Computed values

crystal, symmetry, system, functional, remark, result
InP, F-43m, "in uniaxial strain normal to (100), lateral lattice held", r²SCAN, -, effective elastic modulus of the slowest sound wave at tensile strain ε = 33% 1.6 GPa
"methylated amorphous SiO2 as a model for SiOCH, with 2.8 Si–CH3 nm⁻² and 1.4 OH nm⁻²", -, "HfCl4 adsorbed on a full inhibitor layer of butylphosphonic acid (bound by BuPO3H2 + OH* → PC4H10O3* + H2O; 0.7 per nm²), 1.45 nm² cell", transition-state theory on optB88-vdW//r²SCAN+rVV10, not checked against measurements; one patch of a glass that a learned potential made; the slab may have a lower form; with estimated vibrations, Arrhenius desorption activation energy of the intact molecule at 250 °C 1.66 eV; log10 of the molecular desorption rate constant in s⁻¹ at 150 °C -2.4; log10 of the molecular desorption rate constant in s⁻¹ at 250 °C 1.4; log10 of the molecular desorption rate constant in s⁻¹ at 350 °C 4.0
the gas-phase reaction AlMe2(NiPr2) → AlHMe2 + iPrN=CMe2, -, -, ωB97M-V//PBE0-D3(BJ), not checked against measurements; the saddle lies below the separated products, "ΔH‡ (298 K), one step 130.2 kJ/mol; Gibbs free energy of activation at 298 K and 1 bar (one step) 133 kJ/mol; Gibbs free energy of activation at 500 K and 1 bar (one step) 133 kJ/mol; Gibbs free energy of activation at 700 K and 1 bar (one step) 133 kJ/mol"
bare Mo(110), -, "reaction Mo(MeCp)(CO)2(NO) → O* + C8H7MoNO2* (Mo(MeCp)(CO)2(NO) = dicarbonyl(methylcyclopentadienyl)(nitrosyl)molybdenum) at a full inhibitor layer of acetic acid (bound by AcOH → C2H3O* + O* + ½ H2; 3.9 per nm²), less one molecule per cell,, 1.54 nm² cell, gas at 10 Pa", transition-state theory on r²SCAN+rVV10, not checked against measurements; an unconfirmed saddle; with estimated vibrations, log10 of the back-reaction rate constant in s⁻¹ at 250 °C -5.3; log10 of the reaction probability per impingement at T = 250 °C 0.0
"AlMe3 adsorbed on hydroxylated wurtzite ZnO(0001), with 5.6 bridging OH per nm²", -, "coverage 0.92 per nm², intact", rev-vdW-DF2//r²SCAN+rVV10, "not checked against measurements; partly dissociated, with a bond stretched by over 18%; the slab has an unscreened polarization field; at best metastable, as a reacted form is lower in r2SCAN+rVV10; a bond of the surface opens", E_ads (vs. ½ Al2Me6) -1.49 eV
"dissociative electron ionisation of an isolated NbCl5 molecule giving neutral NbCl4, Cl⁺ and 2 outgoing electrons", -, -, B2GP-PLYP-D3(BJ)//ωB97X-D3(BJ), not checked against measurements, thermochemical threshold Eth(0 K) 15.89 eV
interstitial Bi solute atom in organically modified silicate glass (SiCOH) with two methyl groups to every three Si, -, "charge 0, mean over cells' lowest sites", r²SCAN, this method missed its lab check; the glass is a bond-switching model, shortest Bi–X distance (X = any atom) 2.60 Å
a parallel bilayer of WSe2 in AbA BcB stacking, -, "at -2% biaxial strain, sites lettered from the bottom, anions in capitals", LDA, not checked against measurements, "vdW gap d_vdW (atomic plane to atomic plane) 3.118 Å; electrostatic potential step Δφ across the slab (vacuum above minus below) -56.1 mV; in-plane rigid-layer mode frequency 15.8 1/cm; layer-breathing mode (LBM) frequency for rigid layers 24.8 1/cm; ΔEVB at K (two highest valence bands) 66 meV; ΔV (electrostatic potential averaged over atomic sites, top layer − bottom layer) -52.6 mV"
reaction Zr(CF3)Cl3(g) → ZrCl3(g) + CF3(g), -, -, r²SCAN-D4//ωB97X-D3(BJ), not checked against measurements, dissociation energy at 0 K 2.66 eV
interstitial H in amorphous In-Ga-Zn oxide (In:Ga:Zn = 2:1:2), -, "charge -1, as a hydroxyl whose O is bonded to In at 2.12 Å, In at 2.20 Å, Zn at 2.27 Å, with the next O 1.73 Å from H", r²SCAN, a learned potential made the glass; this method's wavenumbers just missed their lab check, ν_O-H (harmonic) 3255 1/cm; d_O-H 0.987 Å; Bader charge on H 0.62 e
amorphous In-Ga-O with In:Ga = 1:2, -, "O atom (bonded to 2 In and 1 Ga; 3.25 Å from the defect) at an O vacancy (charge +2; the missing O was bonded to 4 In; nearest metals In at 2.0 Å, In at 2.2 Å, In at 2.5 Å, Ga at 3.2 Å and In at 3.5 Å)", LAK on r²SCAN geometries, such values missed their lab check; a learned potential made the glass; includes a lasting rearrangement of the glass, ¹⁷O C_Q 4.78 MHz
bare amorphous InGaZnO4, -, "reaction AlMe2* → AlMe* + Me* (further dissociation; following AlMe3 → AlMe2* + Me*; the grafted Al is bonded to two O of the surface), 1.16 nm² cell", transition-state theory on r²SCAN+rVV10, not checked against measurements; one patch of a glass that a learned potential made, log10 of the rate constant in s⁻¹ at 100 °C 8.5; log10 of the rate constant in s⁻¹ at 200 °C 9.4; log10 of the rate constant in s⁻¹ at 300 °C 10.0; log10 of the rate constant in s⁻¹ at 400 °C 10.4
adsorbed Co cluster of size n = 5 on Al(111), -, "lowest form found, unreacted with the surface", r²SCAN+rVV10, "this method missed its lab check; a larger cell may hold a lower, longer shape; rests on an intact structure that is metastable against reacting with the surface", "single-atom removal energy, referenced to an isolated adatom on the surface 0.95 eV"
gaseous ReOF4⁺, -, "singlet, cation of: tetrafluorooxorhenium", ωB97X-D3(BJ), -, interatomic distance d(Re-O) 1.628 Å; Re–F distance (center to ligand) 1.793 Å; smallest F–Re–F bond angle 86 °; maximum bond angle θ(F-Re-F) 151 °; smallest F–Re–O valence angle 104 °; largest ∠F–Re–O 105 °
nickel at the coincidence-lattice interface of molybdenum (110) with the titanium-terminated (111) face of TiN, -, "one solute atom per 0.98 nm², matched at 14:13 surface cells, rotated by 0.8°, TiN strained by 0.2% and -2.7%", RPBE, "not checked against measurements; an idealized interface, with no sites tried inside the TiN", "ΔE_seg for the most stable segregation site, bulk Mo substitutional reference (negative = attractive) -0.42 eV"
a-InGaZnO (In:Ga:Zn = 4:2:3), -, "In atom (bonded to 6 O; 3.56 Å from the defect) at interstitial H (charge -1; as H on metal; nearest metals In at 1.8 Å, Zn at 1.8 Å, Ga at 2.8 Å, In at 2.9 Å and Zn at 3.0 Å)", LAK on r²SCAN geometries, "such values missed their lab check, which had only other elements; a learned potential made the glass; usually not the lowest form at this charge", C_Q (e²qQ/h) of ¹¹⁵In -164 MHz
reaction Mo(N(CH3)2)(NH)* → Mo(N(CH3)2)* + NH* on Mo/N-terminated β-Mo2N(001), -, -, harmonic transition-state theory on optB88-vdW//rev-vdW-DF2, the same calculation in rev-vdW-DF2 missed its lab check on barriers, "log₁₀ of the forward rate constant kf (s⁻¹) at 200 °C -2.3; log₁₀ of the forward rate constant kf (s⁻¹) at 300 °C 0.4; log₁₀ of the forward rate constant kf (s⁻¹) at 400 °C 2.3; log10(k_rev/s⁻¹) at 300 °C, per site at unit coverages 6.4"
V_O near the a-Al2O3/a-InGaZn4O7 interface, -, "1.0 Å into the amorphous InGaZn4O7 from interface 1, at a site bonded to 1 Al + 2 Ga + 1 Zn", TASK, one site in one model; not converged with the cell's size; a lower structure may be missing; the same calculation in HSE06 missed its lab check, effective U for charge state +1 -0.99 eV
zinc-blende GaP, -, "substitutional As on the Ga site (As_Ga), charge +2, no free-carrier scattering, 1e20 defects/cm³", HSE06 (partly with r²SCAN force constants) + T-matrix and Boltzmann transport, the same calculation in r2SCAN missed its lab check on dopants that give free carriers; the defect's scattering is probably a little low, lattice thermal conductivity (LTC) at T = 200 K 134 W/mK; lattice thermal conductivity (LTC) at T = 400 K 64.0 W/mK; lattice thermal conductivity (LTC) at T = 600 K 41.0 W/mK
Mn at the Σ5 (001) twist boundary in face-centred cubic Rh, -, one solute atom per 0.72 nm², GGA-PBEsol, only its sign in r2SCAN was checked against measurements, "free-surface minus interface segregation energy per solute atom (Rice-Wang, negative = embrittling), with the most stable site on either fracture surface -0.06 eV"
Si(100)-(2×1) with H-Si-Si-H dimers versus OH-terminated amorphous SiO2 (4.1 groups/nm²), -, "initial uptake of (1-ethyl-1,4-cyclohexadiene)(ethylbenzene)ruthenium with no inhibitor, precursor at 10 Pa", transition-state theory on HSE06-D3(BJ)//r²SCAN+rVV10 (no better than guessing on published processes), "r2SCAN+rVV10 missed its lab check on sticking probabilities; first steps on ideal surfaces, not a film's selectivity; one patch of a glass that a learned potential made; the limits are for a further step that takes 1 s or no time; the reference surface relaxed to a lower form; the slab has a lower form; this approach missed its lab check on selectivity; uptake on H-terminated Si is rough; uptake on SiO2 is rough", lower bound of the common logarithm of the H-terminated Si to SiO2 uptake-rate ratio at T = 150 °C -5.2; lower bound of the common logarithm of the H-terminated Si to SiO2 uptake-rate ratio at T = 250 °C -5.5; lower bound of the common logarithm of the H-terminated Si to SiO2 uptake-rate ratio at T = 350 °C -5.2; upper limit of log10 selectivity (ratio of uptake rates) for H-terminated Si over SiO2 at 150 °C -0.1; upper limit of log10 selectivity (ratio of uptake rates) for H-terminated Si over SiO2 at 250 °C 2.3; upper limit of log10 selectivity (ratio of uptake rates) for H-terminated Si over SiO2 at 350 °C 2.9
gaseous SnMe(NMe2)3, -, name: tris(dimethylamido)(methyl)tin, ωB97X-D3(BJ), -, Sn–C distance (center to ligand) 2.122 Å; Sn–N distance (center to ligand) 2.017 Å; smallest C–Sn–N valence angle 109 °; largest ∠C–Sn–N 119 °; smallest N–Sn–N bond angle 102 °; maximum bond angle θ(N-Sn-N) 116 °
gaseous MoH2Cl2⁺, -, "quartet, rearranged, cation of: dichlorodihydridomolybdenum", ωB97M-V//ωB97X-D3(BJ), a ground state's spin is unsure, electronic energy difference E(doublet) − E(quartet) 0.16 eV
SiCl2N(C(CH3)(NCH(CH3)2))(CH(CH3)2) on the Co/Si-terminated CoSi(100) surface, -, -, rev-vdW-DF2, -, adsorbate N–Si bond length 1.98 Å; max. Si-Cl bond length (adsorbate) 2.13 Å
"native oxide of molybdenum, modeled as amorphous MoO3 with 4.1 OH per nm²", -, "reaction MoCl5 → MoCl4* + Cl* at a full inhibitor layer of butanethiol (bound by BuSH + OH* → C4H9S* + H2O; 4.1 per nm²), less one molecule per cell,, 1.46 nm² cell", rev-vdW-DF2//r²SCAN+rVV10, "not checked against measurements; a structure isn't fully relaxed; from a constrained structure, not a true saddle; may be too low, as electrons probably enter the slab's coarsely sampled conduction band; one patch of a glass that a learned potential made", "TS energy relative to separated reactants -0.11 eV; barrier height measured from the adsorbed state 0.68 eV; increase in TS energy caused by the inhibitor, relative to the uninhibited surface, each at its best site 0.64 eV"
wurtzite GaN, P63mc, "N vacancy (V_N), in its lowest form at each charge", HSE, not checked against measurements, "hydrostatic strain-induced shift in formation energy for charge state q = 0 at ΔV/V = -1.5% -34 meV; strain-induced shift in formation energy under -2% in-plane biaxial strain on (001), charge state q = 0 -207 meV; change in defect formation energy at -1% strain under uniaxial stress along [100] for charge state 0, most favorable orientation -68 meV; change in defect formation energy at +1% strain under uniaxial stress along [100] for charge state 0, most favorable orientation -14 meV"
aqueous [FeF2(H2O)4], -, "octahedral, quintet", ωB97M-V/SMD//B3LYP-D4 with no outer waters, -, HOMO energy level (E_HOMO) -7.978 eV; LUMO level (possibly a diffuse orbital) 0.596 eV; continuum solvation free energy ΔG_solv -181.0 kJ/mol; total dipole μ_tot 4.96 D
Cl loss from WOCl⁺ to give WO⁺ in the gas phase, -, -, ωB97M-V//ωB97X-D3(BJ), not checked against measurements, dissociation energy D_0 3.96 eV
amorphous In-Ga-Zn oxide (In:Ga:Zn = 3:1:1), -, O atom (of those within 4 Å) whose 1s level changes most at an O vacancy (charge +2), LAK ΔSCF on r²SCAN geometries, not checked against measurements; a learned potential made the glass; some sites aren't minima in HSE06; some sites include a lasting rearrangement of the glass, dispersion (1 s.d.) of oxygen 1s core-level shifts among 16 sites 0.39 eV
"dissociative electron ionisation of an isolated AsF2Cl molecule giving neutral AsF2, Cl⁺ and 2 outgoing electrons", -, -, CCSD(T)//ωB97X-D3(BJ), not checked against measurements, thermochemical threshold Eth(0 K) 16.36 eV
"B-substituted AlN in the zinc blende structure, with a B cation site fraction of 20.8%", -, "stress-free, one quasi-random Al38B10N48 cell", LDA, not checked against measurements, lattice parameter a 4.191 Å
second intermediate in the aqueous cleavage of the Si-N bond of Si(OH)3-N(SiH3)2 (a cluster model of silicon nitride) by HF with acetic acid, -, "3 further explicit waters, etchant at 1 mol/L, its parts already together, associative path; at this point: adduct", B3LYP-D4/C-PCM, -, "interatomic distance r(Si-N) for the bond to the departing group 1.976 Å; interatomic distance between Si and F in the new bond 1.741 Å; ∠(new bond, bond to LG) 177 °"